Calculated properties

bare Pt(111), N atom (bonded to 2 C, and to Pt of the surface) of intact adsorbed pyridine, coverage 0.94 per nm² by r2SCAN ΔSCF on r2SCAN+rVV10 geometries (remark: its lab check passed, but had no case like this) → N 1s binding energy (referenced to the Fermi level, calibrated to one measured line) 397.88 eV
isolated Sb adatom on single-layer WS2 by transition-state theory on rev-vdW-DF2 (remark: the same calculation in r2SCAN+rVV10 missed its lab check on barriers; a closer site of lower spin may have been missed; the prefactor is assumed, and may be tenfold off; only a scale, as the barrier is under 3 kT) → hop frequency per pathway in the easiest direction at 25 °C 3.1e+12 s⁻¹, hop frequency per pathway in the easiest direction at 100 °C 4.4e+12 s⁻¹, hop frequency per pathway in the easiest direction at 250 °C 7.3e+12 s⁻¹, hop frequency per pathway in the easiest direction at 400 °C 1e+13 s⁻¹
Si dangling bond (backed by three Si) with added SH near the interface of nitrided SiO2 on Si(001), 1.4 Å into the Si from interface 1 by HISS (remark: one site in one model; the site was built around H, so may be tight; a lower structure may be missing; its depth differs with its charge; not checked against measurements) → passivation reaction energy (negative if exothermic) exchanging atoms with orthorhombic S8 and H2 molecules (Fermi level at mid-gap of Si) -1.71 eV, passivation energy with H2S, releasing 1/2 H2 (negative if exothermic, Fermi level at Si midgap) -1.21 eV
Be-doped cubic BN (F-43m) with 1.56% of the B sites substituted (1.3×10²¹ cm⁻³), periodic array of neutral dopants, at the undoped r2SCAN lattice, no spin-orbit coupling by LAK on r2SCAN geometries (remark: the same calculation in HSE06 missed its lab check) → theoretical Eg(charged) − Eg(neutral) for the undoped host with as many holes in jellium 0.027 eV, optical effective mass of the undoped host with the same number of holes in a jellium background 0.696 m₀, unscreened plasmon energy of the undoped host at matched hole density in a homogeneous neutralizing background 1.62 eV
amorphous mixed oxide of indium, gallium and zinc in the atomic proportions 1:2:1, O atom (bonded to 2 Ga and 1 Zn at 1.84 to 2.02 Å), defect-free, quenched sample 6 by HSE06 on r2SCAN geometries (remark: such values missed their lab check; a learned potential made the glass) → C_Q (e²qQ/h) of ¹⁷O 4.30 MHz
niobium trialuminide [I4/mmm, tetragonal], vacancy-assisted Co migration, on Al's site, paired with a vacancy of Al by optB86b-vdW on r2SCAN geometries (remark: the same calculation in r2SCAN missed its lab check) → extrinsic diffusion activation energy (fixed vacancy concentration) 1.35 eV
monoclinic HfO2(-111) hydroxylated to 2.3 bridged and 2.3 terminal OH groups/nm², Al atom (in C2H6Al; bonded to 2 C, and to 2 O of the surface) of the adsorbed product of the step O-H* + AlMe3 → O-AlMe2* + CH4, coverage 0.76 per nm² by PBEsol ΔSCF on r2SCAN+rVV10 geometries (remark: not checked against measurements; the product may have lower forms) → Al 2p3/2 chemical shift referenced to Al bonded to 3 C in trimethylaluminum (TMA) vapor -1.35 eV
reaction Ti(cyclo[CCHCHCHCH])* → Ti* + cyclo[CCHCHCHCH]* on Al-terminated γ-TiAl(110) precovered with 15.3 Al per nm², 1.37 nm² cell by rev-vdW-DF2 (remark: this method missed its lab check on clean surfaces' barriers; the surface itself rearranges; the layer rearranges into a higher form than its reference, and a lower one may exist; the barrier may be far too high, as the path may not begin at the reactant's lowest pose; only an estimate, as no saddle converged) → reaction barrier measured from the adsorbed reactant 2.33 eV
the reaction Si3H8* → SiH3SiH2* + SiH3* on Si-terminated tetragonal WSi2(112) precovered with 14.5 F per nm², 1.24 nm² cell by harmonic transition-state theory on rev-vdW-DF2 (remark: this method missed its lab check on clean surfaces' barriers; the surface itself rearranges; the layer rearranges into a lower form than its reference; the layer has a lower arrangement that the search missed; counts from the reactant's rearranged layer; may include a further rebuilding of the surface; a lower path may have been missed; only an estimate, as no saddle converged) → log10 of the rate constant of the forward reaction in s⁻¹ at 200 °C -16.2, log10 of the rate constant of the forward reaction in s⁻¹ at 300 °C -11.6, log10 of the rate constant of the forward reaction in s⁻¹ at 400 °C -8.3
GaF3(01-12) at its fivefold site, ligand transfer F* + B(CH3)3 → CH3* + BF(CH3)2, which hands CH3 to a top Ga atom (originally bonded to 5 F), 2.01 nm² cell by ωB97M-V//r2SCAN+rVV10 (remark: not checked against measurements) → E(most strongly bound state found) − E(separated reactants) -1.53 eV, reaction energy from the most strongly bound state found to the separated products 1.45 eV
MoO2Cl2 adsorption on clean P4_2/mnm GeO2(110), coverage 0.93 per nm², intact by rev-vdW-DF2//r2SCAN+rVV10 (remark: not checked against measurements; depends on the slab's thickness) → E_slab+ads − E_slab − E_ads,free -1.30 eV
clean (101)-oriented anatase-type TiO2 surface, surface Ti atom (bonded to 5 O, and to O of the adsorbate; 0.8 Å below the adsorbate-free surface's top heavy atom) beside intact adsorbed CoCp(CO)2, coverage 0.86 per nm² by PBEsol ΔSCF on r2SCAN+rVV10 geometries (remark: its lab check passed, but had no case like this; its calibration, in a metal, may not carry over; less sure, as electrons probably drifted into a level that the hole pulls down; less sure for a transition metal in a compound) → Ti 2p3/2 core ionization energy (relative to the vacuum level of the surface with no adsorbate, calibrated using one experimental peak) 462.95 eV